Calculations on a Na interstitial (Na$_{i}$) in AgIn$_{2}$AsS$_{2}$ [I$\bar{4}$m2] with a hydrogen-like model (on r²SCAN+rVV10's band mass) (remark: a hydrogen-like estimate) yield a donor ionization energy ΔE$_{D}$ from the conduction band edge of 0.01 eV and a depth of the defect's deepest level from the nearer band edge of 0.01 eV.
With r²SCAN, we obtain for V$_{32}$C$_{15}$N [C2] (no spin) a crystal density of 5.87 g cm⁻³, a cohesive energy of 6.19 eV per atom and a DOS(E$_{F}$) of 0.40 per eV per atom.
Calculations on Hf$_{6}$Fe$_{5}$Ir [Cmmm] with r²SCAN yield a modulus of rigidity of 81 GPa and a tensile modulus of 210 GPa.
With r²SCAN, we obtain for Sr$_{8}$Al$_{7}$ [P2$_{1}$3] (species: N2) an energy liberated on incorporation of N$_{2}$ of 5.47 eV per molecule and a N$_{2}$ mass uptake (step 1) of 11 %.